Crystal	Space group	Case	observed	Theory	Remark	Result
MgIn3	Cmmm, #65	-	-	GGA-PBE	doubtful: the k-mesh, or the interpolation on it, may be too coarse	electronic DOS in a window of about ±0.2 eV centered on the Fermi energy 0.402 states/eV per atom; mean magnitude of the group velocity on the Fermi surface 10.24 10⁵ m/s
GeSSe	P3m1, #156	-	-	DFT-LDA	-	electronic DOS in a window of about ±0.2 eV centered on the Fermi energy 0.220 states/eV per atom
LaLuTi2O6	P4/mmm, #123	-	-	GGA-PBE	-	electronic DOS in a window of about ±0.2 eV centered on the Fermi energy 0.420 states/eV per atom
Sn2Ge5Si	R3m, #160	-2% biaxial strain parallel to (0001)	-	SCAN	-	electronic DOS in a window of about ±0.2 eV centered on the Fermi energy 0.174 states/eV per atom
RuCoPtSi6	I4mm, #107	-	-	r2SCAN meta-GGA	-	electronic DOS in a window of about ±0.2 eV centered on the Fermi energy 0.393 states/eV per atom
LuNbO2Se2	P-4m2	at 8 GPa	-	DFT-LDA	-	electronic DOS in a window of about ±0.2 eV centered on the Fermi energy 0.260 states/eV per atom
Co3Pt2	C2/m, #12	-	-	GGA-PBEsol	-	electronic DOS in a window of about ±0.2 eV centered on the Fermi energy 0.990 states/eV per atom; spin polarization ratio near the Fermi energy -60.64 %; maximum local spin moment 1.759 μB
Hf3ZrN2	Amm2	+2.4% uniaxial strain along [001]	-	TPSS	-	electronic DOS in a window of about ±0.2 eV centered on the Fermi energy 0.429 states/eV per atom
NbZr3Si4	Pmmm	on the lattice of NbTi3Si4	-	DFT-LDA	-	electronic DOS in a window of about ±0.2 eV centered on the Fermi energy 0.483 states/eV per atom
Ti3WIrCu5	Amm2	at 2 GPa	-	GGA-PBEsol	-	electronic DOS in a window of about ±0.2 eV centered on the Fermi energy 0.688 states/eV per atom
Sb3InO4Se2	Amm2, #38	at 16 gigapascals	-	GGA-PBEsol	-	electronic DOS in a window of about ±0.2 eV centered on the Fermi energy 0.069 states/eV per atom
B2 ZrRu	Pm-3m, #221	at 5 gigapascals	ZrRu (Pm-3m) at ambient pressure: melting point 2130 °C	GGA-PBEsol	-	electronic DOS in a window of about ±0.2 eV centered on the Fermi energy 0.295 states/eV per atom; mean magnitude of the group velocity on the Fermi surface 6.589 10⁵ m/s; melting point 2540 K
FeNi2TeO6	R3, #146	+2% biaxial strain parallel to (0001)	-	GGA-PBE	not the ground state; doubtful	electronic DOS in a window of about ±0.2 eV centered on the Fermi energy 0.239 states/eV per atom; spin polarization ratio near the Fermi energy -89.94 %; maximum local spin moment 3.835 μB; energy difference ΔE with respect to the unstrained lattice 7.529 meV atom⁻¹
AgCu2Sn	Pmm2, #25	-	-	GGA-PBEsol	-	electronic DOS in a window of about ±0.2 eV centered on the Fermi energy 0.277 states/eV per atom
AgAl	Fd-3m, #227	-	-	DFT-LDA	-	electronic DOS in a window of about ±0.2 eV centered on the Fermi energy 0.459 states/eV per atom; mean magnitude of the group velocity on the Fermi surface 8.807 10⁵ m/s
CuInBi	I4mm, #107	-	-	rev-vdW-DF2	-	electronic DOS in a window of about ±0.2 eV centered on the Fermi energy 0.423 states/eV per atom
RhCuAl4	P4/mmm	-	-	GGA-PBEsol	-	electronic DOS in a window of about ±0.2 eV centered on the Fermi energy 0.452 states/eV per atom
TiSnS3Se	-	nanosheet, isotropic in-plane strain of +3%	-	GGA-PBE	-	electronic DOS in a window of about ±0.2 eV centered on the Fermi energy 0.183 states/eV per atom; energy difference ΔE with respect to the unstrained lattice 9.506 meV atom⁻¹; average in-plane stress (tensile positive) 1.140 N/m
SnGePb6	P-42m, #111	(001) biaxial strain, ε∥ = +1.5%, ε⊥ = 0	-	TPSS	-	electronic DOS in a window of about ±0.2 eV centered on the Fermi energy 0.265 states/eV per atom
TaSn2S3Se3	P3m1, #156	-	-	GGA-PBE	-	electronic DOS in a window of about ±0.2 eV centered on the Fermi energy 0.243 states/eV per atom
W3Ag	P2/m	-	-	DFT-LDA	-	electronic DOS in a window of about ±0.2 eV centered on the Fermi energy 0.727 states/eV per atom
Co3RhAl4	Im-3m, #229	at the lattice parameters of Ru3RhAl4	-	DFT-LDA	-	electronic DOS in a window of about ±0.2 eV centered on the Fermi energy 0.517 states/eV per atom; maximum local spin moment 0.000 μB
Cr3Ge	Pm-3m, #221	-	-	r2SCAN meta-GGA	-	electronic DOS in a window of about ±0.2 eV centered on the Fermi energy 1.060 states/eV per atom; mean magnitude of the group velocity on the Fermi surface 2.883 10⁵ m/s
PtFe3	P2/m	-	PtFe3 (ordered fcc, Pm-3m): ordered moment 2.7 μB (for Fe)	optB88-vdW	-	electronic DOS in a window of about ±0.2 eV centered on the Fermi energy 0.734 states/eV per atom; mean magnitude of the group velocity on the Fermi surface 3.588 10⁵ m/s; spin polarization ratio near the Fermi energy -56.88 %; maximum local spin moment 2.766 μB